{"formula": "monoclinic Al₄In₂Y₃", "sg": "C2/m, monoclinic", "xc": "DFT (r2SCAN)", "volume [Å³ per atom]": 22.3}
{"formula": "Ba2Pt4AgGa3", "sg": "P-4m2", "xc": "DFT (r2SCAN)", "electrons per atom (filled shells, Ba 5p)": 5.9, "band centre from the Fermi level (filled shells, Ba 5p) [eV]": -13.29, "electrons per atom (filled shells, Pt 5d)": 9.2, "band centre from the Fermi level (filled shells, Pt 5d) [eV]": -3.12, "electrons per atom (filled shells, Ag 4d)": 9.8, "band centre from the Fermi level (filled shells, Ag 4d) [eV]": -4.76}
{"formula": "cubic SnAuRh₂", "sg": "Fm3̄m, cubic", "xc": "DFT (r2SCAN)", "elastic constant (C11) [GPa]": 232, "elastic constant (C12) [GPa]": 175, "elastic constant (C44) [GPa]": 76.7}
{"formula": "rhombohedral ferric selenate", "sg": "R3̄, rhombohedral", "xc": "r2SCAN+U", "energy above hull [meV/atom]": 0.0, "density [g/cm³]": 3.69}
{"formula": "cubic Ga₆Ir₇Y₄", "sg": "Im3̄m, cubic", "xc": "DFT (r2SCAN)", "interband ε2 (0.5 eV)": 73, "interband ε2 (0.75 eV)": 68, "interband ε2 (1 eV)": 32, "interband ε2 (1.25 eV)": 23, "interband ε2 (1.5 eV)": 14, "interband ε2 (2 eV)": 15}
{"formula": "monoclinic PaAgCl₆", "sg": "C2/m, monoclinic", "xc": "r2SCAN+rVV10", "electrons per atom (filled shells, Ag 4d)": 9.9, "band centre from the valence band top (filled shells, Ag 4d) [eV]": -2.04, "electrons per atom (filled shells, Pa 6d)": 2.5, "electrons per atom (filled shells, Pa 5f)": 1.6, "band centre from the valence band top (filled shells, Pa 5f) [eV]": -2.21, "electrons per atom (filled shells, Cl 3p)": 5.2}
{"formula": "YRh2Ge", "sg": "P63/mmc", "xc": "DFT (r2SCAN)", "mean Bader charge (Y) [e]": 1.70, "mean Bader charge (Rh) [e]": -0.87, "mean Bader charge (Ge) [e]": 0.05}
{"formula": "tetragonal Sn₂TaTi₅", "sg": "I4/mmm, tetragonal", "xc": "DFT (r2SCAN)", "reflectance (450 nm) [%]": 49, "reflectance (550 nm) [%]": 53, "reflectance (633 nm) [%]": 50, "reflectance (650 nm) [%]": 49}
{"formula": "monoclinic Pu₄RbO₁₂", "sg": "C2/m, monoclinic", "xc": "hybrid DFT (HSE06)", "calculated band gap [eV]": 1.56}
{"formula": "triclinic CrSnB₂O₆", "sg": "P1̄, triclinic", "xc": "hybrid DFT (HSE06)", "calculated band gap [eV]": 2.83}
{"formula": "cubic Pt₇Mg", "sg": "Fm3̄m, cubic", "xc": "DFT (r2SCAN)", "field gradient Vzz (Mg) [×10²¹ V/m²]": 0.00}
{"formula": "Lu5Si3O", "sg": "I4/mcm", "xc": "DFT (r2SCAN)", "plasma frequency [eV]": 2.17, "rms Fermi velocity [×10⁵ m/s]": 2.75, "resistivity times mean free path [×10⁻¹⁶ Ω m²]": 35.1, "lowest plasma frequency [eV]": 1.61, "highest plasma frequency [eV]": 2.40, "resistivity times mean free path along best axis [×10⁻¹⁶ Ω m²]": 30.8}
{"formula": "monoclinic AlAgTeSe", "sg": "Cc, monoclinic", "xc": "r2SCAN+rVV10", "elastic constant (C44) [GPa]": 23.7, "elastic constant (C55) [GPa]": 22.4, "elastic constant (C66) [GPa]": 12.5, "elastic constant (C15) [GPa]": -1.5, "elastic constant (C25) [GPa]": 1.9, "elastic constant (C35) [GPa]": -0.4}
{"formula": "tetragonal SnTcHf", "sg": "I4/mmm, tetragonal", "xc": "DFT (r2SCAN)", "field gradient Vzz (Hf) [×10²¹ V/m²]": -9.23, "field gradient's asymmetry (Hf)": 0.00, "quadrupole coupling size (Hf) [MHz]": 752, "highest NQR line (Hf) [MHz]": 161, "field gradient Vzz (Tc) [×10²¹ V/m²]": 8.27, "field gradient's asymmetry (Tc)": 0.94}
{"formula": "cubic InAu₂Ce", "sg": "Fm3̄m, cubic", "xc": "DFT (r2SCAN)", "remark": "metallic, and in good metals electrons carry most of the heat", "bulk over shear modulus": 4.98, "longitudinal sound speed [km/s]": 3.01, "transverse sound speed [km/s]": 1.20, "mean sound speed [km/s]": 1.36, "Debye temperature [K]": 143, "minimum lattice thermal conductivity [W/(m K)]": 0.38}
{"formula": "orthorhombic GaScCa₂Te₅", "sg": "Cmc2₁, orthorhombic", "xc": "r2SCAN+rVV10", "formation energy [eV per atom]": -1.31}
{"formula": "orthorhombic Pd₂IrMg₈", "sg": "Immm, orthorhombic", "xc": "DFT (r2SCAN)", "mean Bader basin volume (Mg) [Å³]": 6.9, "mean Bader basin volume (Ir) [Å³]": 54.0, "mean Bader basin volume (Pd) [Å³]": 44.4}
{"formula": "tetragonal Ga₄Pt₃NiLa₂", "sg": "P4̄m2, tetragonal", "xc": "DFT (r2SCAN)", "field gradient Vzz (La) [×10²¹ V/m²]": 5.16, "field gradient's asymmetry (La)": 0.24, "quadrupole coupling size (La) [MHz]": 25.7, "highest NQR line (La) [MHz]": 5.47, "field gradient Vzz (Ni) [×10²¹ V/m²]": 2.20, "field gradient's asymmetry (Ni)": 0.00}
{"formula": "orthorhombic Pt₂Sb", "sg": "Cmc2₁, orthorhombic", "xc": "DFT (r2SCAN)", "mean Bader basin volume (Pt) [Å³]": 18.9, "mean Bader basin volume (Sb) [Å³]": 17.4}
{"formula": "monoclinic TaHfCa₂N₄", "sg": "P2/m, monoclinic", "xc": "DFT (r2SCAN)", "plasma frequency [eV]": 4.45, "rms Fermi velocity [×10⁵ m/s]": 7.05, "resistivity times mean free path [×10⁻¹⁶ Ω m²]": 17.9, "lowest plasma frequency [eV]": 4.10, "highest plasma frequency [eV]": 4.84, "resistivity times mean free path along best axis [×10⁻¹⁶ Ω m²]": 15.7}
{"formula": "triclinic HgSrLi₂F₈", "sg": "P1̄, triclinic", "xc": "DFT (r2SCAN)", "distance to the next valence band [eV]": 0.22}
{"formula": "ThMn12-type Fe₁₂Y", "xc": "DFT (r2SCAN)", "plasma frequency [eV]": 3.66, "rms Fermi velocity [×10⁵ m/s]": 3.32, "resistivity times mean free path [×10⁻¹⁶ Ω m²]": 16.8, "lowest plasma frequency [eV]": 3.54, "highest plasma frequency [eV]": 3.88, "resistivity times mean free path along best axis [×10⁻¹⁶ Ω m²]": 14.8}
{"formula": "cubic Rh₇La₄As₆", "sg": "Im3̄m, cubic", "xc": "DFT (r2SCAN)", "interband ε2 (3 eV)": 13, "interband ε2 (5 eV)": 11}
{"formula": "diindium pentatelluride(II)", "xc": "r2SCAN+rVV10", "elastic constant (C46) [GPa]": 0.2}